Simulation summary

the aqueous cleavage of the Si-H bond of SiH(GeH3)2-H (a cluster model of SiGe) by water, 3 further explicit waters, in pure water, direct path with no adduct by B3LYP-D4/C-PCM (remark: this method missed its lab check) -> free energy rise between the two structures that determine the ωB97M-V barrier (25 °C) 146.3 kJ mol⁻¹
gas-phase dissociative electron attachment e⁻ + Hf(OiPr)3 → Hf(OiPr)2 + OiPr⁻ by PBE0-D3(BJ)//ωB97X-D3(BJ) (remark: not checked against measurements) -> thermochemical reaction threshold ΔE(0 K) 3.31 eV
diamond cubic Si (Fd-3m), Re on Si's site, charge +1, spin 1, about Td symmetry, nucleus: Si with 4 Si at 2.35 to 2.37 Å, 3.88 Å from the atom with the most spin, mean of 12 alike by r2SCAN on HSE06 geometries -> spin density integrated over the atom's Voronoi cell 0.027 electrons
the reaction SiH3OC(CH3)(CHC(CH3)(O))* → SiH2OC(CH3)(CHC(CH3)(O))* + H* on Si-terminated NiSi2(111) by r2SCAN+rVV10//rev-vdW-DF2 (remark: the same calculation in rev-vdW-DF2 missed its lab check) -> transition-state energy referenced to the vapour-phase reactant -1.23 eV
La- and Ta-codoped o-HfO2 (Pca2₁), La at 6.25% and Ta at 6.25% of the cation sublattice, (001)-oriented film at 0% biaxial strain, single Hf28La2Ta2O64 special quasirandom structure by DFT-LDA (remark: not checked against measurements) -> lattice constant a 5.203 Å, lattice constant b 5.017 Å, cell parameter c 5.034 Å
SrNi5P3 (Cmcm), r2SCAN structure, axes a < c < b by DFT (PBEsol) -> product of bulk resistivity and electron mean free path for current along a, with constant mean free path 15.3 ×10⁻¹⁶ Ω m², b-axis ρ₀λ figure of merit in the constant-mean-free-path approximation 29.1 ×10⁻¹⁶ Ω m², (ρ₀λ)_c, constant mean free path 23.2 ×10⁻¹⁶ Ω m², ρλ (constant λ, from direction-averaged σ) 21.0 ×10⁻¹⁶ Ω m²
breakdown of CH3C(C)NC(CH3)NC(CH2)CH2 already adsorbed on copper (111) into CH3C(N)NC(CH2)CH2* and CH3CC* by harmonic transition-state theory on r2SCAN+rVV10//rev-vdW-DF2 (remark: the same calculation in rev-vdW-DF2 missed its lab check on barriers) -> log10 of the forward rate constant in s⁻¹ at 200 °C 4.0, log10 of the forward rate constant in s⁻¹ at 300 °C 5.6, log10 of the forward rate constant in s⁻¹ at 400 °C 6.8, log10 of the reverse reaction rate per site in s⁻¹ at unit coverages and 300 °C 4.3
CH2 bound to the (001) face of β-Mo2N terminated by both molybdenum and nitrogen by rev-vdW-DF2 -> net atoms-in-molecules (AIM) charge of the adsorbate -0.83 e, ΔΦ upon adsorption (1 adsorbate per 1.08 nm²) -0.09 eV, wavenumber of the stiffest harmonic adsorbate mode 2825 cm⁻¹
aqueous conversion of [Hf(C2O4)(OH)3(H2O)]⁻ (distorted octahedral, singlet, ligand bound by 2 carboxyl O) to [Hf(C2O4)(OH)3]⁻ (trigonal bipyramidal, singlet, ligand bound by 2 carboxyl O), balanced by liquid water; ligand, in any protonation state: oxalate by r2SCAN-D4/SMD//B3LYP-D4 with no outer waters (remark: not checked against measurements) -> ΔG° at 25 °C 20.2 kJ mol⁻¹
clean W(110) vs. amorphous SiO2 with 4.1 OH/nm², initial uptake of (cyclopentadienyl)tris(dimethylamido)hafnium after the inhibitor 3-hexyne (100 Pa; a layer with a one-molecule gap in each cell wherever it stays), gas-phase precursor at a pressure of 10 Pa by transition-state theory on r2SCAN+rVV10 (no better than guessing on published processes) (remark: this method missed its lab check on sticking probabilities; first steps on ideal surfaces, not a film's selectivity; one patch of a glass that a learned potential made; the slab has a lower form; this approach missed its lab check on selectivity; uptake on W(110) is rough) -> lg of the substrate-to-substrate uptake rate ratio, W(110) divided by SiO2, T = 150 °C -6.7, lg of the substrate-to-substrate uptake rate ratio, W(110) divided by SiO2, T = 250 °C -7.5, lg of the substrate-to-substrate uptake rate ratio, W(110) divided by SiO2, T = 350 °C -8.0
gas-phase ligand-exchange reaction SiH(CH3)3 + Al(CH3)3 → Si(CH3)4 + AlH(CH3)2 by ωB97M-V//ωB97X-D3(BJ) (remark: not checked against measurements) -> enthalpic barrier at 298 K from infinitely separated reactants along the singlet reaction path 90.9 kJ mol⁻¹
non-crystalline Si3N4 with 4.3 surface NH2 and 4.3 surface NH per square nanometer, H2 adsorbed on a full inhibitor layer of butanoic acid (bound by nPrCOOH + NH2* → C4H7O2* + NH3; 4.3 per nm²), 10 Pa gas pressure, 1.16 nm² cell by transition-state theory on HSE06-D3(BJ)//r2SCAN+rVV10 (remark: r2SCAN+rVV10 missed its lab check on layers' densities and losses; one patch of a glass that a learned potential made; the slab has a lower form) -> common logarithm of the fraction of sites occupied by the intact molecule at equilibrium at 250 °C, disregarding reactions -7.3
anatase (TiO2)_16 containing 1 substitutional Ce at Ti positions, stress-free, space group C2, the ideal anatase cell's axes a ≤ b by DFT (PBEsol) (remark: the same calculation in r2SCAN+rVV10 missed its lab check; the cell is polar, so this may be a frozen ferroelectric's response) -> soft-mode frequency along the a axis 220 cm⁻¹, b-axis soft-mode frequency 220 cm⁻¹, soft-mode frequency ω_s in the c direction 266 cm⁻¹, fractional soft-mode contribution to ε_ion along a 0.23, fraction of the b-axis ionic permittivity due to the soft mode 0.23, soft-mode share of the c-axis lattice permittivity 0.18
amorphous InGaZnO4 (a-InGaZnO4), O atom (bonded to 2 In and 1 Ga; 2.86 Å from the defect) at an O vacancy (charge +2; the missing O was bonded to 2 In and 1 Ga; nearest metals Ga at 2.1 Å, In at 2.5 Å, In at 2.5 Å, Ga at 2.6 Å and Ga at 3.3 Å) by HSE06 on r2SCAN geometries (remark: such values missed their lab check; a learned potential made the glass) -> C_Q(¹⁷O) 5.31 MHz
pair of neutral H and Hf atoms in vacuum, lowest electronic state found, head-on collision, vs. center-of-mass energy by scalar-relativistic PBE0 (remark: not checked against measurements) -> distance of closest approach at 300 eV 0.3649 Å, distance of closest approach at 1000 eV 0.2211 Å, distance of closest approach at 3000 eV 0.1273 Å
amorphous multicomponent oxide with In, Ga and Zn cations in a mole ratio of 1:3:2, O atom (bonded to 1 Ga and 2 Zn; 3.70 Å from the defect) at an O vacancy holding one H (charge +1; as H on metal; the missing O was bonded to 2 Ga and 1 Zn; nearest metals Ga at 1.7 Å, Zn at 1.9 Å, Ga at 2.1 Å, Ga at 2.9 Å and In at 3.5 Å) by DFT (r2SCAN) (remark: not checked against measurements; a learned potential made the glass; without the cell's charged background, about 0.2 eV higher per unit of positive charge; with the core hole its sign may differ) -> O 1s binding energy shift in the initial-state approximation, relative to the O mean in the pristine film -0.33 eV, change in the atom's initial-state O 1s binding energy on introducing the defect 0.09 eV
gaseous As(OH), name: hydroxoarsenic by ωB97M-V//ωB97X-D3(BJ) (remark: not checked against measurements) -> vertical ionization energy 8.49 eV, adiabatic ionization energy (AIE) 8.32 eV, EA (vertical) 0.69 eV, adiabatic EA 0.80 eV, vertical detachment energy (VDE) of the anion 0.89 eV
pristine W(110), N atom (in C6H18N3Ti; bonded to 2 C and Ti) of the adsorbed product of the step Ti(NMe2)4 → Ti(NMe2)3* + NMe2*, θ = 0.88 nm⁻² by RPBE ΔSCF on r2SCAN+rVV10 geometries (remark: its lab check passed, but had no case like this; the product may have lower forms) -> binding energy of the N 1s photoemission line (zero at the Fermi level, calibrated using one measured line) 397.77 eV
electron-attachment-induced fragmentation of vapor-phase SF2Cl into SFCl⁻ and neutral F by B2GP-PLYP-D3(BJ)//ωB97X-D3(BJ) (remark: not checked against measurements) -> thermochemical reaction threshold ΔE(0 K) 0.20 eV
bare Rh(111), O atom (in CO; bonded to C) of reacted COS (split into CO (on Rh) and S (on Rh)), coverage 1.01 per nm² by r2SCAN ΔSCF on r2SCAN+rVV10 geometries (remark: not checked against measurements; other products may be lower) -> O 1s binding energy plus the adsorbate-free surface's work function minus the 1s binding energy of O bonded to C in gaseous COS -4.98 eV, initial-state contribution to the O 1s core-level shift relative to O bonded to C in gas-phase COS, with the work function of the adsorbate-free surface added -1.00 eV, final-state effect on the O 1s core-electron binding energy shift from O bonded to C in gaseous COS, with energy scales aligned by adding the adsorbate-free surface's work function -3.98 eV
hydroxylated monoclinic HfO2(-111), with 2.3 terminal OH and 2.3 bridging OH per nm², C atom (in C6H18N3Zr; bonded to 3 H and N; one of 6 alike) of reacted Zr(NMe2)4 (split into C6H18N3Zr (on Hf and O) and C2H7N (with H from the slab, with no bond to the surface)), coverage 0.76 per nm² by PBEsol ΔSCF on r2SCAN+rVV10 geometries (remark: its lab check passed, but had no case like this; other products may be lower) -> C 1s binding energy (referenced to the vacuum level of the adsorbate-free surface, calibrated to one measured line) 290.69 eV
amorphous SiO2 with 4.1 OH per nm², reaction O-H* + HfCp(OMe)3 → O-Hf(C5H5)(OMe)2* + MeOH (HfCp(OMe)3 = (cyclopentadienyl)trimethoxohafnium) at a full inhibitor layer of bis(dimethylamino)dimethylsilane (bound by SiMe2(NMe2)2 + H* → SiC4H12N* + C2H7N; 2.1 per nm²), less one molecule per cell,, 1.45 nm² cell by ωB97M-V//r2SCAN+rVV10 (remark: not checked against measurements; one patch of a glass that a learned potential made; the reference layer relaxed to a lower form; the slab has a lower form) -> energy of the transition state with respect to the separated reactants -0.74 eV, activation energy E_a referenced to the adsorbed state 0.23 eV, ΔE‡ shift of the TS level by the inhibitor (inhibited − uninhibited, best site on each) 0.33 eV, reaction energy with the products still adsorbed, referenced to the separated reactants -1.14 eV, overall reaction energy, separated reactants to separated products -0.71 eV
gaseous CFBr2I, name: dibromofluoroiodomethane by ωB97M-V//ωB97X-D3(BJ) -> vertical ionization energy 9.82 eV, adiabatic ionization energy (AIE) 9.68 eV
MoCl4 adsorbed on Mo(321) by RPBE//rev-vdW-DF2 (remark: the same calculation in rev-vdW-DF2 missed its lab check; some starts fell apart, so it may be short-lived) -> energy of adsorption (negative = exothermic) -3.86 eV, formation energy (reference species: Mo(s), HCl(g), H2(g)) -4.55 eV
reaction TaI5* + AlH2* → TaI4* + AlH2I* on the Al-terminated Al3Ta(110) surface by harmonic transition-state theory on r2SCAN+rVV10//rev-vdW-DF2 (remark: the same calculation in rev-vdW-DF2 missed its lab check on barriers; a lower minimum lies just before the saddle; further bonds break past the saddle) -> log10 of the forward rate constant in site⁻¹ s⁻¹ at 200 °C and unit coverages 11.3, log10 of the forward rate constant in site⁻¹ s⁻¹ at 300 °C and unit coverages 11.5, log10 of the forward rate constant in site⁻¹ s⁻¹ at 400 °C and unit coverages 11.6
gas-phase dissociative electron attachment e⁻ + ScCl3(NCMe) → ScCl2(NCMe)⁻ (rearranged) + Cl, NCMe: acetonitrile by r2SCAN-D4//ωB97X-D3(BJ) (remark: not checked against measurements) -> thermochemical reaction threshold ΔE(0 K) 1.78 eV
MgPd5P (P4/mmm) by RPBE (remark: not checked against measurements) -> (ħω_p,a)² 13.8 eV², squared Drude plasma frequency (ħω_p)² along c 19.2 eV²
SiO adsorbed on Si-terminated C54-TiSi2(111) by rev-vdW-DF2 -> nearest surface Si distance from adsorbate O 1.72 Å, nearest surface Ti distance from adsorbate O 2.25 Å, nearest-neighbor distance from adsorbate Si to surface Si 2.47 Å, nearest surface Ti distance from adsorbate Si 2.62 Å, r(O–Si) within the adsorbate 1.76 Å
*CH3C(O)NCH2 → *CH3C(O)NCH + *H over Ni(111) by r2SCAN+rVV10//rev-vdW-DF2 (remark: the same calculation in rev-vdW-DF2 missed its lab check) -> activation barrier relative to the adsorbed reactant 0.71 eV, transition-state energy referenced to the vapour-phase reactant -1.94 eV
a 5-atom Al cluster on hydroxylated α-Al2O3(0001), with 15.3 bridging OH per nm² by r2SCAN+rVV10 (remark: this method missed its lab check; reactions weren't searched for, so a lower one may exist) -> energy of the surface-bond-breaking configuration relative to the lowest-energy intact configuration -1.02 eV
pair of neutral Co and Ge atoms in vacuum, lowest-lying electronic state obtained by scalar-relativistic r2SCAN -> E(HOMO) at a distance of 2 Å -4.87 eV
gas-phase dissociation GeMe2I⁻ → GeMe2⁻ + I by ωB97M-V//ωB97X-D3(BJ) (remark: not checked against measurements) -> energy of dissociation at 0 K 3.58 eV